Q: What does DFT-r2SCAN give for In2Se2TeS in Cm (1 + 1 superlattice)?
A: The enthalpy of formation is -0.46 eV per atom.

Q: What does DFT-PBEsol give for YGe₂ in #12?
A: The enthalpy of formation is -0.61 eV per atom.

Task: estimate the PET-OMat-S (machine-learned potential) result for GaCrVC in #164.
Answer: enthalpy of formation -0.36 eV per atom

Task: estimate the DFT-r2SCAN result for Pt₄Ta₂Zr₂SiGe₃ in #6 (1 + 1 superlattice).
Answer: enthalpy of formation -0.81 eV per atom